Relaxed structures from a DFT study of Ca on Y's site next to N on O's site in Y2O3 (Ia-3); on the Y site with 6 O at a mean 2.28 Å

They can include metastable forms, forms that only their symmetry keeps from distorting, and reference structures, such as a clean host or a free molecule. Many lattices were held, and may come from another functional. Learned potentials proposed many of the starting structures, and made any amorphous part.

A supercell with the defect (1 Ca, 1 N, 95 O and 63 Y atoms, charge +1, net moment 1 μB), relaxed in HSE06:
160
Lattice="0 -10.6089 -10.6089 -10.6089 10.6089 0 10.6089 0 -10.6089" pbc="T T T"
O 6.768 -6.682 -20.171
O 9.545 -9.122 -19.83
O 1.361 -1.063 -19.701
Y 7.607 -5.306 -18.568
Y -2.301 0.011 -18.565
Y 5.299 -2.651 -18.248
Y 0.001 2.653 -18.221
O 9.222 -6.354 -17.405
O 3.923 -4.271 -17.41
O 1.389 1.044 -17.417
O 6.352 -6.801 -17.289
O 1.041 -3.819 -17.29
O -1.04 -1.484 -17.288
O 6.767 -3.927 -16.967
O 3.811 -1.387 -17.013
O -1.486 1.378 -16.945
Y 7.968 -7.613 -15.915
Y -0.014 -5.296 -15.903
Y 5.306 -5.321 -15.922
Y 2.657 -3.006 -15.92
Y -2.609 -2.325 -15.917
Y 0.018 0.002 -15.911
Y 2.656 2.307 -15.922
O -1.474 -3.928 -14.863
O 9.113 -3.923 -14.881
O 1.51 -1.387 -14.87
O -3.838 1.38 -14.859
O 3.841 -6.825 -14.824
O -4.187 -1.523 -14.553
O 4.26 -3.86 -14.54
O 6.327 -1.495 -14.547
O 1.057 1.489 -14.538
O -1.042 3.812 -14.534
O 6.698 -6.339 -14.416
O 1.394 -4.274 -14.43
O -1.356 -1.043 -14.414
O 3.928 1.045 -14.434
O -6.383 0.591 -13.799
Y 0.021 -2.654 -13.6
Y 5.409 -7.9 -13.52
Y -2.291 -5.319 -13.262
Y 3.005 -5.326 -13.252
Y 2.32 -0.001 -13.262
Y 7.588 -0.001 -13.264
Y -2.29 5.318 -13.262
Y -2.972 0.009 -13.25
Y -5.224 -2.697 -12.983
Y 0 -7.96 -12.898
Y 5.3 -2.661 -12.916
Y 0.026 2.655 -12.923
N -6.281 -0.317 -12.758
O 1.384 -6.343 -12.099
O -3.921 -4.26 -12.119
O 6.682 -4.265 -12.099
O 3.928 -1.047 -12.091
O -1.337 1.046 -12.102
O 1.398 4.277 -12.09
O 4.278 -6.791 -11.969
O -1.043 -3.817 -11.991
O 1.058 -1.491 -11.986
O 6.328 1.494 -11.98
O -4.126 1.571 -11.955
O 4.261 3.858 -11.984
O -1.051 6.793 -11.993
O 3.809 -3.93 -11.66
O -3.835 -1.384 -11.655
O 6.781 -1.383 -11.653
O 1.519 1.386 -11.655
O -1.461 3.937 -11.661
O 1.403 -9.193 -11.574
O -1.493 -6.691 -11.648
Y 2.637 -7.621 -10.609
Y -5.303 -5.29 -10.604
Y 0.003 -5.306 -10.606
Y -2.638 -2.998 -10.609
Y 2.656 -2.309 -10.603
Y 0.024 -0.001 -10.611
Y 5.298 -0.003 -10.598
Y 10.59 0.005 -10.602
Y -5.21 0.092 -10.589
Y -2.587 2.348 -10.585
Y 7.944 2.304 -10.609
Y 2.657 3.008 -10.603
Y -5.307 5.315 -10.593
Y -0.01 5.304 -10.62
Y -2.657 7.612 -10.612
Y -8.061 -2.372 -10.539
O 1.487 -3.925 -9.568
O -1.484 -1.379 -9.582
O -6.764 1.388 -9.58
O -3.8 3.943 -9.557
O 3.81 1.388 -9.512
O 1.487 6.677 -9.547
O -1.511 9.225 -9.544
O -6.359 -1.475 -9.365
O 1.042 -6.792 -9.224
O -4.257 -3.811 -9.24
O 4.259 -1.489 -9.213
O -1.017 1.479 -9.227
O 1.042 3.824 -9.231
O -4.258 6.802 -9.226
O -1.387 -4.26 -9.121
O 1.39 -1.05 -9.104
O -3.897 1.076 -9.116
O 6.672 1.052 -9.098
O -6.683 4.262 -9.112
O 3.924 4.274 -9.115
O -1.378 6.348 -9.12
Y 0 -2.657 -8.305
Y -5.3 2.677 -8.3
Y 5.301 2.652 -8.282
Y -0.033 7.958 -8.279
Y 2.301 -5.307 -7.96
Y -7.608 0.014 -7.983
Y -2.299 -0.007 -7.962
Y -2.995 5.312 -7.953
Y 2.3 5.307 -7.957
Y 2.997 -0.012 -7.935
Y -0.03 2.656 -7.631
Y -5.306 7.939 -7.609
O -3.938 -1.052 -6.822
O 1.364 1.067 -6.824
O -1.378 4.267 -6.793
O -6.683 6.349 -6.803
O -3.92 9.567 -6.782
O 1.039 -3.825 -6.695
O -1.066 -1.49 -6.698
O -6.349 1.491 -6.699
O -4.256 3.82 -6.683
O 4.25 1.479 -6.556
O -1.511 1.387 -6.37
O -9.123 3.921 -6.351
O 1.488 3.938 -6.362
O 3.839 -1.381 -6.323
O -3.807 6.688 -6.347
Y 2.55 2.375 -5.375
Y 0.001 -5.31 -5.313
Y -2.669 -2.306 -5.312
Y -5.31 0.003 -5.32
Y -0.025 -0.006 -5.324
Y -2.657 2.999 -5.303
Y -5.305 5.299 -5.315
Y -7.976 7.609 -5.31
Y -5.227 10.537 -5.331
O 1.388 -1.436 -4.364
O -3.827 1.382 -4.264
O -6.8 3.931 -4.255
O 1.06 1.553 -3.981
O -1.048 3.818 -3.924
O -6.33 6.795 -3.937
O -1.404 -1.035 -3.819
O -3.926 4.263 -3.813
O -9.227 6.334 -3.819
Y -0.011 -2.66 -3.025
Y -5.309 2.659 -3
Ca 2.045 -0.031 -2.679
Y -7.604 5.324 -2.661
O -1.401 1.033 -1.492
O -9.555 9.044 -1.333
O -6.772 6.822 -1.084
